Simulation summary

Q: What does r2SCAN give for In4SeS3 (Cc) (gap: HSE06, wavelength: 633, thickness: 500)?
A: The calculated Kane energy parameter of the lowest vertical band-to-band transition is 3.92 eV.